First-principles data

When the Si self-interstitial in β-N4Si3 (energetically preferred configuration in each charge state) is calculated with HSE (remark: the spin is unsure; the supercell may bias an open shell's anisotropy; not checked against measurements), the CTL (+1/0) referenced to the valence band edge, cell volume changed hydrostatically by -1.5% is 3.614 eV, the CTL (+1/0) referenced to the valence band edge, cell volume changed hydrostatically by +1.5% is 3.569 eV, the Fermi level above E_V at which the stable charge state changes between +1 and 0, with -2% biaxial strain in the (001) plane is 3.460 eV, the Fermi level above E_V at which the stable charge state changes between +1 and 0, with +2% biaxial strain in the (001) plane is 3.689 eV, the ε(+1/0) − E_VBM for the lowest-energy orientation under [100] uniaxial stress at -1% strain is 3.473 eV and the ε(+1/0) − E_VBM for the lowest-energy orientation under [100] uniaxial stress at +1% strain is 3.511 eV.

We ran r²SCAN+rVV10//rev-vdW-DF2 on the reaction Ru(EtCp)2* + O* → Ru(cyclo[C(CHCH3)CHCHCHCH])(EtCp)* + OH* on Ru(10-11) (remark: the same calculation in rev-vdW-DF2 missed its lab check; a lower path, on which other bonds change too, may exist; the barrier may be too low, as DFT didn't follow the whole path) and found that its ΔE‡ from the separately adsorbed reactants is 1.59 eV.

We ran r²SCAN on a Ga atom (bonded to 4 O; 3.02 Å from the defect) at an O vacancy (charge 0; the missing O was bonded to 2 In and 1 Ga; nearest metals Ga at 1.6 Å, In at 1.9 Å, In at 2.4 Å, Ga at 3.0 Å and Ga at 3.4 Å) in indium gallium oxide (amorphous, 1 In per 2 Ga) (remark: not checked against measurements; a learned potential made the glass; with the core hole its sign may differ) and found that its initial-state Ga 1s core-level binding energy shift relative to the Ga average in the defect-free film is 0.16 eV and its initial-state Ga 1s core-level shift (CLS) from the same atom's binding energy in the pristine structure is 0.02 eV.

We ran transition-state theory on r²SCAN+rVV10 on one Ne atom in amorphous Si40C44H60 (SiC:H, [H] = 42 at.%) (bottleneck of one cell, ring atoms: 12 Si and 12 C, center to nearest atom of unperturbed glass: 1.52 Å, shortest contact: 1.95 Å for Ne–H) (remark: not checked against measurements; the glass is a bond-switching model; uncertain by an order of magnitude or more; a real film may be far more permeable) and found that its log10 P at 25 °C for that cell (dilute-gas permeability P in mol/(m·s·Pa)) is -30.9, its log10 P at 200 °C for that cell (dilute-gas permeability P in mol/(m·s·Pa)) is -24.7 and its log10 P at 400 °C for that cell (dilute-gas permeability P in mol/(m·s·Pa)) is -21.5.

When the band of the skeletal bend at N bonded to two C and Hf (mixed with the Hf-N stretch of N bonded to two C and Hf; rock of CH3 bonded to N; one mode per cell) at the reacting site after the step O-H* + HfCp(NMe2)3 → O-Hf(C5H5)(NMe2)2* + HNMe2 on SiO2(101) (α-cristobalite, 4.9 single silanols/nm²) (cell area 1.6 nm²) is calculated with rev-vdW-DF2 (remark: such values missed their lab check in r2SCAN+rVV10; the product may have lower forms), the band position (harmonic approximation) is 479 1/cm.

We ran r²SCAN-D4//ωB97X-D3(BJ) on the electron-induced loss of a singly charged fluorine cation from gas-phase ReOF3 leaving neutral ReOF2 and 2 free electrons (remark: not checked against measurements) and found that its minimum energy thermochemically required for the reaction at 0 K is 21.87 eV.

We ran HSE06 on r²SCAN geometries on an O atom (bonded to 1 In, 1 Ga and 1 Zn; 2.68 Å from the defect) at an O vacancy holding one H (charge -1; as H on metal; the missing O was bonded to 2 In, 1 Ga and 1 Zn; nearest metals In at 1.9 Å, Ga at 1.9 Å, Zn at 2.0 Å, In at 2.7 Å and Ga at 3.6 Å) in amorphous InGaZnO4 generated with a cooling rate of 270 K/ps (remark: such values missed their lab check; a learned potential made the glass; it may ionize in a larger cell; metals trap two of the electrons, and in HSE06 such forms are almost never as stable as charge +1) and found that its ¹⁷O C_Q is 4.10 MHz.

We ran RPBE + defect scattering theory on a substitutional Ni impurity at the Si site in PtSi [Pnma] (remark: not checked against measurements; the crystal distorts easily, so it may depend on the cell) and found that its Tr(Δρ_0)/(3c) (c → 0) is 15.1 μΩ cm per at.%.